First-principles data

| formula | space group | case | functional | remark | result |
|---|---|---|---|---|---|
| (001)-oriented TiNi2Cu surface | Pmmn | no spin | r²SCAN | - | surface energy σ 2.13 J/m² |
| (100)-oriented AgCuZnSnTe4 surface | I-4 | - | the study of adsorption in HSE06+D4 (starting from r2SCAN's structures) | - | CO adsorption energy (HSE06+D4) -0.44 eV |
| Zr3BeO | Cmcm | - | r²SCAN | - | calculated band gap 0.00 eV |
| (010)-oriented Y5Ge6 surface | Cmmm | - | r²SCAN | - | adsorption energy of the undissociated N2 molecule with the r²SCAN meta-GGA -0.76 eV |
| HfTa2Te6 | P-31m | - | vdW-DF-cx | - | ΔH_f -0.46 eV/atom |
| AgCdInS3 | C222 | (021) surface | r2SCAN+rVV10 | - | surface energy σ 0.58 J/m² |
| (11-22)-oriented KZnP surface | P6_3/mmc | - | r2SCAN+rVV10 | - | surface energy σ 0.69 J/m² |
| AcN (actinium nitride) | P6_3mc | - | r²SCAN | no self-trapped carrier was found | hole self-trapping energy 0.00 eV |
| Bi3InS6 | R3m | - | HSE06 | - | calculated E_g (direct) 1.35 eV; calculated band gap including spin-orbit coupling 0.71 eV |
| Ti3Ni2 | Pmmm | - | r²SCAN | - | ΔH_f -0.28 eV/atom |
| La2CoGaO6 | R-3 | - | r2SCAN+rVV10 | - | mass density 7.42 g/cm³; signed distance to the hull of all other phases (positive above) -10 meV atom⁻¹; crystal binding energy relative to isolated atoms 6.20 eV/atom |
| (211)-oriented ZrCu4Ag surface | F-43m | - | r2SCAN+rVV10 | - | surface energy σ 2.14 J/m² |
| CsYHgTe3 | Cmcm | temperature: 300, doping: 20 | r²SCAN | - | Fermi surface complexity factor at room temperature for an electron concentration of 10²⁰ cm⁻³ 1.5; thermoelectric power factor (PF) anisotropy ratio, best/worst axis, with electron doping optimized for the best axis (T = 300 K) 369.0; p-type N_v*K* at room temperature and a carrier density of 10²⁰ cm⁻³ 1.3; ratio of the maximum p-type power factor along the best axis to the worst-axis power factor at the same carrier concentration and 300 K 17.6 |
| RaTm2O4 | Cmcm | - | HSE06 | 4f levels left out | calculated band gap 4.40 eV |
| Cd2Sn2AsP3 | C2 | - | r2SCAN+rVV10 | - | mass density 5.06 g/cm³; signed distance to the hull of all other phases (positive above) 2 meV atom⁻¹; crystal binding energy relative to isolated atoms 3.07 eV/atom |
| (100)-oriented Ag2HgSnTe2Se2 surface | C2 | - | r2SCAN+rVV10 | - | VBM depth below vacuum 5.12 eV |
| (010)-oriented Mg40Zn7SnN32 surface | Imm2 | - | r²SCAN | - | surface energy σ 1.08 J/m² |
| dolomite-type SrSn(BO3)2 | - | - | HSE06 | - | calculated band gap 5.76 eV |
| (10-10)-oriented YPt4In4 surface | P6_3/mmc | - | r²SCAN | - | WF 3.93 eV |
| GeSiSe3 | P2_1/c | - | vdW-DF3-opt2 | - | mass density 4.46 g/cm³; signed distance to the hull of all other phases (positive above) 23 meV atom⁻¹ |
| Cs2AgNbS4 | Fddd | - | G₀W₀@r2SCAN (with r2SCAN's spin-orbit coupling added) | - | calculated G₀W₀+SOC gap difference E_g(direct) − E_g(fundamental) 0.12 eV |
| (130)-oriented La3Pt2Si3 surface | Cmcm | - | r²SCAN | - | WF 3.25 eV |
| (131)-oriented LaTh2As3 surface | C2/m | - | r2SCAN+rVV10 | - | WF 2.93 eV |
| BaIn2F8 | C2/m | - | r²SCAN | - | volume 12.9 A^3/atom |
| Hf6FeAl2 | P-62m | - | r²SCAN | - | calculated band gap 0.00 eV |
| Tm2Co3Si5 | C2/c | - | r²SCAN | - | volume 14.2 A^3/atom |
| Zr3CoSi3 | C2/m | - | r²SCAN | - | net spin moment 0.00 μB/atom |
| cubic zinc nitride | - | Co in an interstitial position (Co_i) | r²SCAN | - | volume occupied by a single inserted Co atom 14.6 Å^3; change in total cell magnetisation on addition of one cobalt atom 1.81 Bohr magnetons |
| post-perovskite magnesium metagermanate | Cmcm | Zn in an interstitial position (Zn_i) | r2SCAN, against HSE06's band edges | - | defect donor level below the conduction band edge 1.17 eV; depth of the deepest CTL from the closest band edge 1.19 eV |
| (111)-oriented BaCuSb2 surface | Cmcm | - | r2SCAN+rVV10 | - | WF 3.47 eV |
| Ca4SeS3 | Pm-3m | - | EOM-CCSD | - | mean F-center absorption energy (EOM-CCSD) 3.36 eV; photon energy hν of the lowest F-centre band component (EOM-CCSD) 3.36 eV; F-band splitting from EOM-CCSD 0.00 eV |
| (150)-oriented LaAgSi2 surface | Cmcm | - | PBEsol | - | WF 3.80 eV |